First-principles data

Q: What does DFT (r2SCAN) give for Pd$_{B}$ in Al$_7$BN$_8$ (space group Cm, no. 8) (atomically ordered alloy)?
A: The Q$_{Bader}$(Pd), q = +2 is 0.98 e, the Q$_{Bader}$(Pd), q = +1 is 0.88 e, the Q$_{Bader}$(Pd), q = -2 is 0.23 e and the Q$_{Bader}$(Pd), q = -3 is -0.25 e.

Q: What does DFT (r2SCAN) give for Pd$_{i}$ in Al$_7$GaN$_8$ (space group Cm, no. 8) (atomically ordered alloy)?
A: The Q$_{Bader}$(Pd), q = -2 is -0.49 e.